Within hybrid DFT (HSE06), the (001) face of Zn2Fe (Cmcm) (6.3 Å film) is found to have a net spin moment of 0.96 μB/atom. Within DFT (PBEsol), the (100) surface of ScFeC2 (P4/nmm) (5.0 Å film) is found to have a net spin moment of 0.42 μB/atom.